DFT results

* PF2O on Mo(110): RPBE//rev-vdW-DF2 (remark: the same calculation in rev-vdW-DF2 missed its lab check) formation energy (against H2O(g), PH3(g), HF(g) and H2(g)) -2.52 eV
* h-BN in P63/mmc, O on N's site, at the measured lattice, charge 0, spin 1/2, about Cs symmetry, nucleus: N with 3 B at 1.44 to 1.45 Å, 3.9 Å from the atom with the most spin, mean of 2 alike: HSE06 hybrid DFT isotropic ¹⁴N hyperfine coupling a 1.67 MHz, axial ¹⁴N hyperfine coupling b (A∥ = a + 2b) 0.23 MHz, quadrupole coupling eQVzz/h of ¹⁴N -0.06 MHz, net spin on the atom (in its Voronoi cell) 0.005 electrons, net s spin on the atom (in its PAW sphere) 0.001 electrons, net p spin on the atom (in its PAW sphere) 0.002 electrons
* cubic ZnSe, interstitial Ti atom, with the pure elements as reservoirs: r2SCAN with HSE06 band edges (remark: a lower state may be missing; not checked against measurements) formation energy with Fermi level in mid gap 1.08 eV, most stable charge with Fermi level in mid gap 2 e
* polar orthorhombic (Pca21) HfO2 with Ce on 6.25% of the cation sites, (111) film at -1% biaxial strain, one quasi-random Hf30Ce2O64 cell, uniform polarization reversal with the polar and spacer layers swapping roles: DFT (PBEsol) (remark: the same calculation in r2SCAN+rVV10 missed its lab check; another path to the same state is lower; real films switch at far lower fields) intrinsic coercive field from the path's steepest slope (forward) 13.5 MV/cm, intrinsic coercive field from the path's steepest slope (backward) 13.5 MV/cm
* reaction 10/3 IrAl(s) + Ir(Me-amd)(CO)2(g) → 2/3 Al2O3(s) + 2 AlN(s) + 13/3 Ir(s) + 15/4 C(s) + 9/4 CH4(g), Me-amd: N,N'-dimethylacetamidinate: RPBE//rev-vdW-DF2 (remark: this method missed its lab check, putting depositions too far uphill) electronic reaction energy -6.48 eV, reaction free energy with each gas at 1 bar (200 °C) -6.45 eV, reaction free energy with each gas at 1 bar (300 °C) -6.41 eV, reaction free energy with each gas at 1 bar (400 °C) -6.37 eV
* α-Al2O3 in R-3c, Cl on O's site next to F on O's site, charge 0: r2SCAN meta-GGA (remark: such values missed their lab check, which had only other elements) initial-state Al 2p binding-energy shift from the perfect crystal (one atom 1.3 Å from the defect's centre) -0.42 eV, initial-state Al 2p binding-energy shift from the perfect crystal (one atom 2.1 Å from the defect's centre) 0.17 eV, initial-state Al 2p binding-energy shift from the perfect crystal (one atom 2.7 Å from the defect's centre) 0.13 eV, initial-state Al 2p binding-energy shift from the perfect crystal (one atom 2.9 Å from the defect's centre, the 3rd highest in value of 3 sorts there) -0.59 eV, initial-state Al 2p binding-energy shift from the perfect crystal (one atom 2.9 Å from the defect's centre, the 2nd highest in value of 3 sorts there) 0.01 eV, initial-state Al 2p binding-energy shift from the perfect crystal (one atom 2.9 Å from the defect's centre, the highest in value of 3 sorts there) 0.33 eV
* La-doped wurtzite AlN with La on 16.7% of cation sites, (0001) film at +2% biaxial strain, one quasi-random Al40La8N48 cell: r2SCAN+rVV10 effective coordination number of Al 3.9, mean bond length of Al 1.932 Å, effective coordination number of La 4.2, mean bond length of La 2.361 Å, effective coordination number of N 3.5, mean bond length of N 1.943 Å
* gas-phase protolysis NiCp2 + HI → NiCpI + CpH: ωB97X-D3(BJ) Ni-I distance (new bond in the first product) 2.40 Å, Ni-I Mayer bond order (new bond in the first product) 1.12, Hirshfeld charge on the Ni in the first product 0.20 e, H-C distance (new bond in the second product) 1.11 Å, H-C Mayer bond order (new bond in the second product) 0.92
* aluminum-doped o-HfO2 (Pbcn), dopant content 12.5% of cation sites, compensating oxygen-vacancy content 3.12% of oxygen sites, stress-free, one quasi-random Hf28Al4O62 cell: r2SCAN+rVV10 effective coordination number of Al 5.0, mean bond length of Al 1.871 Å, effective coordination number of Hf 5.7, mean bond length of Hf 2.075 Å, effective coordination number of O 2.8, mean bond length of O 2.043 Å
* 4H-SiC:Sn (P63mc, 0.781% of C sites, [Sn] = 3.8×10²⁰ cm⁻³), periodic array of neutral dopants, site beside 4 Si (hexagonal), at the undoped r2SCAN lattice, site symmetry 3m, no spin-orbit coupling: LAK on r2SCAN geometries (remark: not checked against measurements; another form is close in energy, and other methods may prefer it) shift of the valence band edge on doping (aligned at the host's cores) -0.067 eV, spectral weight kept by the valence band edge 90 %, share of the valence band edge on Sn 0.6 %, shift of the conduction band edge on doping (aligned at the host's cores) -0.034 eV, spectral weight kept by the conduction band edge 93 %, share of the conduction band edge on Sn 1.7 %
* gaseous SiH2Cl: ωB97X-D3(BJ) dipole moment 1.19 D
* InGaZnO4 (amorphous), Ga atom (bonded to 4 O; 3.51 Å from the defect) at interstitial H (charge +1; as a hydroxyl; nearest metals Ga at 2.5 Å, Zn at 2.5 Å, Zn at 2.5 Å, Zn at 2.6 Å and Ga at 3.0 Å): LAK on r2SCAN geometries (remark: such values missed their lab check; a learned potential made the glass) quadrupole coupling C_Q of ⁷¹Ga 9.5 MHz
* Nb5Sb4 in I4/m, r2SCAN structure: HSE06 + Boltzmann transport with a constant mean free path (remark: the same calculation in r2SCAN missed its lab check) apparent carrier density from the size of the mean Hall coefficient at 295 K 0.991 ×10²² cm⁻³, Hall mobility at 295 K per nm of mean free path 2.45 cm²/(V s)
* Pt(111) with 8.4×10¹⁴ cm⁻² F adsorbed on the terrace, etch step *PtF4 + *F → PtF5(g) (the Pt is an adatom, and takes F from the terrace), 1.07 nm² cell: RPBE//r2SCAN+rVV10 (remark: not checked against measurements; its electronic state is in doubt; the open-shell product is less sure) reaction energy (to the separated products) 0.72 eV, desorption energy of the gaseous product 0.80 eV
* a-InGaZnO (In:Ga:Zn = 4:1:1), In atom (bonded to 5 O; 2.61 Å from the defect) at an O vacancy holding two H (charge +2; as one H on metal and a hydroxyl; the missing O was bonded to 3 In and 1 Ga; nearest metals In at 2.2 Å, In at 2.2 Å, In at 2.3 Å, Ga at 2.4 Å and In at 3.1 Å): LAK on r2SCAN geometries (remark: such values missed their lab check, which had only other elements; a learned potential made the glass) quadrupole coupling C_Q of ¹¹⁵In 65 MHz
* H-covered Si(001)-2×1 with unrebonded SB steps, reaction H* + H* → H2(g) (recombinative desorption) at two neighbouring atoms of a step's edge (Si-H and Ge-H), 4.73 nm² cell: HSE06-D3(BJ)//r2SCAN+rVV10 with a ωB97M-V cluster correction (remark: not checked against measurements; a state with two lone dangling bonds may have a lower, spin-polarized form) reaction energy (to the adsorbed products, before desorption) 2.29 eV
* gas-phase reaction ZnHBr → Zn + HBr: ωB97M(2)//PBE0-D3(BJ) (remark: not checked against measurements) reaction enthalpy at 298 K 133.4 kJ/mol
* a-HfO2 with a surface OH coverage of 6.7 per nm², reaction O-H* + HfCp2Cl2 → O-Hf(C5H5)Cl2* + CpH (HfCp2Cl2 = dichlorobis(cyclopentadienyl)hafnium) at a full inhibitor layer of butanethiol (bound by BuSH + OH* → C4H9S* + H2O; 3.3 per nm²), 1.19 nm² cell, gas at 10 Pa: transition-state theory on HSE06-D3(BJ)//r2SCAN+rVV10 (remark: not checked against measurements; a surface atom is drawn up, over an unknown barrier; from a constrained structure, not a true saddle; one patch of a glass that a learned potential made; with estimated vibrations) log10 of the rate constant of the reaction from the adsorbed state in s⁻¹ (250 °C) -10.3
* surface step cyclo[CH(SiCl3)CHCHCHCH]* → (Cp)* + SiCl3* on the Ru/Si-terminated CsCl-type RuSi(110) surface: harmonic transition-state theory on RPBE//rev-vdW-DF2 log10 of the forward rate constant in s⁻¹ (200 °C) -10.4, log10 of the forward rate constant in s⁻¹ (300 °C) -6.1, log10 of the forward rate constant in s⁻¹ (400 °C) -3.1, log10 of the backward rate constant in s⁻¹ (300 °C, per site at unit coverages) -9.3, log10 of the reaction probability per collision from the gas (300 °C) -26.1
* (2×1)-reconstructed Si(100) carrying one H on every dimer atom, etch step H(g) → H (on its neighbour Si), with the surface's Si-Si parted (the first reaction of H• near the Si-Si dimer bond of (*O)(*Si)(*SiH)SiH; O inserted in one of its back bonds), 1.18 nm² cell: HSE06-D3(BJ)//r2SCAN+rVV10 (remark: not checked against measurements) reaction energy (from the separated reactants to the product) -0.89 eV
* the reaction Al(CH3CH(CH2)CH3)3(g) + Ti(N(CH3)2)3Cp(g) → TiAl(s) + 5 CH3C(CH2)CH3(g) + 3 HCN(g) + 7/2 H2(g): rev-vdW-DF2 (remark: this method missed its lab check, putting depositions too far uphill) electronic reaction energy 8.11 eV, reaction free energy with each gas at 1 bar (200 °C) 0.13 eV, reaction free energy with each gas at 1 bar (300 °C) -1.29 eV, reaction free energy with each gas at 1 bar (400 °C) -2.71 eV
* V_O in amorphous In-Ga-Zn-O (In:Ga:Zn = 2:3:1 at. ratio), mean over sites: HSE06 (relaxed in HSE06) (remark: a learned potential made the glass; not checked against measurements; the RPA puts such levels lower in energy; some of its traps are shallow in r2SCAN, and may ionise in a larger cell) transition level below conduction band (+2/0) 0.01 eV, transition level below conduction band (+2/0, after any downhill hop at each charge) -0.14 eV, transition level below conduction band (+2/0, with both charges kept at one site) 0.13 eV
* Pd5AgP in P4/mmm: r2SCAN + Boltzmann transport (remark: this method missed its lab check) electron mean free path at 295 K, as ρλ over the phonon-limited resistivity (along a) 14.7 nm, electron mean free path at 295 K, as ρλ over the phonon-limited resistivity (along c) 12.2 nm, current-weighted electron mean free path at 295 K (along a) 15.8 nm, current-weighted electron mean free path at 295 K (along c) 13.3 nm
* LiCaSi2 in Pnma, r2SCAN structure, axes b < a < c: LAK + Boltzmann transport with a constant mean free path (remark: the same calculation in r2SCAN missed its lab check; so anisotropic that a polycrystal's value can lie far from the mean) ordinary weak-field Hall coefficient at 295 K (negative if electron-like) (field along a) 4.49 ×10⁻¹⁰ m³/C, ordinary weak-field Hall coefficient at 295 K (negative if electron-like) (field along b) 7.59 ×10⁻¹⁰ m³/C, ordinary weak-field Hall coefficient at 295 K (negative if electron-like) (field along c) 4.71 ×10⁻¹⁰ m³/C, ordinary weak-field Hall coefficient at 295 K (negative if electron-like) (averaged over directions) 5.60 ×10⁻¹⁰ m³/C
* precursor complex in the gas-phase ligand metathesis of MoOCl4 with AlH(CH3)2 giving MoH(O)Cl3 and Al(CH3)2Cl, singlet: PW6B95-D3(BJ)//ωB97X-D3(BJ) (remark: not checked against measurements) enthalpy at 298 K relative to the separated reactants -44.6 kJ/mol
* reaction CF3CHFCF3(g) + e⁻ → CF3CHF⁻(g) + CF3⁺(g) + e⁻, parent molecule: 1,1,1,2,3,3,3-heptafluoropropane: ωB97M-V//ωB97X-D3(BJ) (remark: not checked against measurements) thermochemical threshold energy at 0 K 11.40 eV
* 4H-SiC in P63mc, Ca on Si's site, 4H polytype, quasi-cubic (k) Si site, charge +1, 3 unpaired electrons: r2SCAN meta-GGA distance from Ca to C (the 3 nearest C) 2.24 Å, stretching force constant between Ca and C (the 3 nearest C) 7.5 eV/Å², distance from Ca to C (the 4th nearest C) 2.31 Å, stretching force constant between Ca and C (the 4th nearest C) 5.8 eV/Å²
* gas-phase dissociative electron attachment e⁻ + SbH2(NHMe) → SbH2 + NHMe⁻: B2GP-PLYP-D3(BJ)//ωB97X-D3(BJ) (remark: not checked against measurements) thermochemical threshold energy at 0 K 1.94 eV
* gas-phase dissociation HfCp2Me⁻ → HfCpMe + Cp⁻: ωB97M-V//ωB97X-D3(BJ) (remark: not checked against measurements; spin-contaminated; more diffuse functions might bind the anion more) dissociation energy at 0 K 2.98 eV
* gas-phase ligand-exchange reaction Pt(CH2CHCH2)2 + SiH2Cl2 → Pt(CH2CHCH2)Cl + SiH2ClCH2CHCH2: PBE0-D3(BJ)//ωB97X-D3(BJ) (remark: not checked against measurements) transition-state enthalpy at 298 K (relative to the separated reactants, singlet path, step 1 of 2) 72.7 kJ/mol
* anatase TiO2 with 2 Sn for Ti in 8 formula units, one quasi-random cell, stress-free, space group C2/m, the ideal anatase cell's axes a ≤ b: DFT-LDA (remark: not checked against measurements) lattice constant a 3.770 Å, lattice constant b 3.794 Å, lattice constant c 9.809 Å, volume per formula unit 35.07 Å³
* alpha-Ga2O3 in R-3c, O-site B: r2SCAN with HSE06 band edges (remark: a lower state may be missing; the host's gap may be too narrow; the carriers probably lie mostly on the host's atoms) transition level above valence band (+3/+1) 4.24 eV, transition level below conduction band (+3/+1) 0.40 eV